First-principles data

1. MoGaO4 (space group I41md), (110) surface, 9.2 Å film: MS-PBEl (remark: doubtful: it includes the strain energy of another functional's geometry) surface energy σ 0.72 J/m²
2. Cu4Ga3AlO8 (space group P2/m), neutral Al-on-Ga antisite (site 2 of 3), 32-atom cell: hybrid DFT (HSE06) computed largest gap near E$_{F}$ 2.771 eV, computed E$_{gap}$ (HOMO-LUMO) 2.771 eV
3. Cl$_{8}$FeLi$_{6}$ Suzuki phase, Br replacing Cl ($\mathrm{Br_{Cl}}$) (6-fold site), 12.5% Br doping: DFT (r2SCAN) cell parameter a 10.30 angstrom, average bond length at the dopant site (6 nearest neighbors) 2.636 angstrom, volume change per atom 3.186 %
4. orthorhombic La-Zn-Ga compound La$_{6}$ZnGa$_{5}$ (space group Immm): HSEsol density of states within about 0.4 eV of the Fermi energy 0.538 states/eV per atom
5. tetragonal ordered ZnS$_{0.2}$Se$_{0.4}$Te$_{0.4}$ (space group I$\bar{4}$m2), (100) surface plane, 8.2 Å thick film: hybrid DFT (HSE06) electron affinity (EA) 3.33 eV
6. orthorhombic AsGePZn (space group I2$_{1}$2$_{1}$2$_{1}$): hybrid DFT (HSE06) average volume per atom 21.3 Å^3/atom
7. fluorite-type CoSi2 (space group Fm-3m), Ti substituting for Si, 1 in 16: DFT (PBEsol) density of states within about 0.4 eV of the Fermi energy 0.405 states/eV per atom
8. In2Ga5P3Sb4 (space group P1), Mg substituting for Ga (site 3 of 5), 1 in 15: hybrid DFT (HSE06) energy of substitution 0.58 eV
9. Y4Pd3Cu (space group Pmm2): DFT-LDA density of states within about 0.4 eV of the Fermi energy 0.686 states/eV per atom
10. orthorhombic Ba-Cu-Ga compound BaCuGa$_{2}$ (space group Cmcm): DFT (PBEsol) incompressibility 53 GPa
11. UCu2Ge2 (space group I4/mmm), (100) surface, 4.0 Å film: CHGNet 0.3.0 (machine-learned potential) surface energy σ 0.97 J/m²
12. orthorhombic palladium platinum germanide Pd$_{2}$PtGe$_{2}$ (space group Cmc2$_{1}$), (100) surface plane, 5.7 Å thick film: DFT (r2SCAN) average nearest-neighbor distance ⟨d$_{NN}$⟩ 2.435 angstrom, extent of the slab's atomic coordinates along the surface normal 4.103 angstrom, min. internuclear distance 2.411 angstrom